Simulation summary

We ran r2SCAN+rVV10 on the reaction H* + H* → H2(g) (recombinative desorption) at facing atoms of two dimer rows (Ge-H and Ge-H) on Ge(001)-(2×1) with no spectator adsorbates around the reaction site (A = 2.56 nm² per surface cell) (remark: this method missed its lab check on barriers) and found that its activation barrier is 1.86 eV and its reverse reaction barrier relative to the adsorbed product state is 1.08 eV. We ran r2SCAN+rVV10 on the ligand transfer F* + In(CH3)3 → CH3* + InF(CH3)2, which hands CH3 to a top Si atom (originally bonded to 3 O and 1 F) on amorphous SiO2 with 4.1 F per nm² (1.45 nm² cell) (remark: this method missed its lab check on barriers; one patch of a glass that a learned potential made; the surface is metastable, as it has a lower form) and found that its energy barrier from the adsorbed state is 1.29 eV, its transition-state energy vs. reactants at infinite separation is 0.58 eV, its activation energy of the reverse reaction, measured from the adsorbed products is 1.27 eV and its maximum energy climb along the path through desorption, from any state to a later one is 1.29 eV. We ran rev-vdW-DF2//r2SCAN+rVV10 on the reaction N2H4(g) → NH2* + NH2* (dissociative adsorption; NH2 goes to the Al atom and NH2 to the N atom) at two bonded surface atoms (bare Al and bare N) on adsorbate-free AlN(10-10) (A = 1.23 nm² per surface cell) (remark: r2SCAN+rVV10 missed its lab check on barriers; a lower path may exist; a spin crossing wasn't calculated; one fragment hasn't reached its own site) and found that its energy barrier measured from the adsorbed state is 1.25 eV and its saddle-point energy relative to the separated reactants is -1.30 eV. When the reaction AlCl3(g) + H* → AlCl2* + HCl(g) (exchange with a surface group; the molecule's Cl atom bonds to the surface group's H atom, and the rest of the molecule stays on the surface) at a surface In atom on hydrogen-covered InN(0001) (θ_H = 0.75 ML, cell area 1.30 nm²) is calculated with HSE06-D3(BJ)//r2SCAN+rVV10 (remark: not checked against measurements), the energy barrier measured from the adsorbed state is 1.68 eV, the saddle-point energy relative to the separated reactants is -0.19 eV and the reverse reaction barrier relative to the adsorbed product state is 0.58 eV. When the reaction H2 → H* + H* (dissociative adsorption) on bare GaAs(110) facet (A = 1.35 nm² per surface cell) is calculated with RPBE//r2SCAN+rVV10 (remark: r2SCAN+rVV10 missed its lab check on barriers), the energy barrier measured from the adsorbed state is 1.38 eV, the saddle-point energy relative to the separated reactants is 1.45 eV, the reverse activation energy is 0.75 eV and the overall activation energy, largest rise from any state to a later one is 1.45 eV. We ran HSE06-D3(BJ)//r2SCAN+rVV10 on the etch step (*N)2(*NH)SiH + HF(g) → (*N)2SiHF···*NH2 (HF adding across the Si-N back bond (to *NH)) on (0001) β-Si<sub>3</sub>N<sub>4</sub> bearing 6.0 Si-H bonds and 6.0 NH groups per nm² (simulation cell of 1.50 nm²) (remark: r2SCAN+rVV10 missed its lab check on barriers) and found that its activation energy E<sub>a</sub> with respect to the adsorbed reactant state is 1.15 eV, its relative TS energy (separated reactants = 0) is 0.69 eV and its reverse activation energy is 0.61 eV. When the etch step NF3(g) → 2 F (each on 1 Hf) + NF (on 1 O), with the surface's Hf-O parted (NF3 breaking its N-F bond) on bare amorphous HfO2 (1.19 nm² cell) is calculated with ωB97M-V//r2SCAN+rVV10 (remark: not checked against measurements; one patch of a glass that a learned potential made), the energy barrier from the adsorbed state is 0.33 eV, the transition-state energy vs. reactants at infinite separation is -0.25 eV, the reverse activation energy is 4.79 eV and the overall energy barrier (largest energy rise from any state to any later state) is 0.33 eV. When the etch step H(g) → H (on its neighbour Si), with the surface's Si-Si parted (the first reaction of H• near the Si-Si back bond of (*Ge)(*GeCl)(*Si)SiCl) on Cl-terminated Si<sub>0.5</sub>Ge<sub>0.5</sub>(100)-(2×1) surface with one Cl per dimer atom (surface area of 1.22 nm² per cell) is calculated with r2SCAN+rVV10 (remark: this method missed its lab check on barriers; a lower path may exist; another bond may react more easily; one random arrangement of the alloy; semilocal DFT tends to lower or remove radicals' barriers; the saddle may be that of another motion), the energy barrier from the adsorbed state is 0.02 eV, the transition-state energy vs. reactants at infinite separation is -0.05 eV, the reverse activation energy is 0.97 eV and the overall energy barrier (largest energy rise from any state to any later state) is 0.02 eV. We ran r2SCAN+rVV10 on the reaction GeH3SiH3(g) → GeH3* + SiH3* (dissociative adsorption) at neighbouring atoms of two dimers in one row (bare Si and bare Si) on Si(001)-(2×1):H surface, apart from the reacting sites (A = 2.36 nm² per surface cell) (remark: this method missed its lab check on barriers) and found that its energy barrier measured from the adsorbed state is 0.24 eV, its saddle-point energy relative to the separated reactants is -0.18 eV and its overall activation energy, largest rise from any state to a later one is 0.24 eV. When the ligand transfer F* + SiCl3(CH3) → Cl* + SiFCl2(CH3), which hands Cl to a top Zr atom (originally bonded to 6 F) on β-phase ZrF<sub>4</sub>(100) (surface area of 1.54 nm² per cell) is calculated with RPBE//r2SCAN+rVV10 (remark: r2SCAN+rVV10 missed its lab check on barriers), the energy barrier from the adsorbed state is 0.83 eV, the transition-state energy vs. reactants at infinite separation is 1.38 eV, the activation energy of the reverse reaction, measured from the adsorbed products is 0.68 eV and the maximum energy climb along the path through desorption, from any state to a later one is 1.38 eV. When the reaction S-S + NH3 → S-NH2 + H-S of one molecule with one S-S bond in amorphous GeS2 (at the bond with the lowest transition state found) is calculated with PBE0-D3(BJ) on r2SCAN+rVV10 geometries (remark: barely checked against measurements; a learned potential made the glass; probably about 0.2 eV too low, to judge by coupled cluster on molecules; includes the molecule's move from another atom, where it may react more easily), the E<sub>TS</sub> − E(lowest state of the molecule beside the bond) is 2.09 eV. When the reaction O-H* + ZnMe2 → O-ZnMe* + CH4 (first ligand exchange) on hydroxylated α-Al<sub>2</sub>O<sub>3</sub>(0001) surface bearing 15.3 bridging OH per nm² (in-plane supercell area of 1.37 nm²) is calculated with r2SCAN+rVV10 (remark: this method missed its lab check on barriers), the reaction barrier with respect to the adsorbed initial state is 0.76 eV, the relative energy of the TS (separated reactants = 0) is -0.01 eV, the reverse barrier height measured from the adsorbed product state is 1.57 eV and the largest energy rise from any state to any later state along the reaction coordinate, including product desorption is 0.76 eV. We ran HSE06-D3(BJ)//r2SCAN+rVV10 on the reaction NH3 → NH2* + H* (dissociative adsorption) on bare wurtzite ZnO(10-10) (in-plane supercell area of 1.34 nm²) (remark: r2SCAN+rVV10 missed its lab check on barriers) and found that its reaction barrier with respect to the adsorbed initial state is 0.88 eV, its relative energy of the TS (separated reactants = 0) is -0.54 eV and its reverse activation energy is 0.11 eV.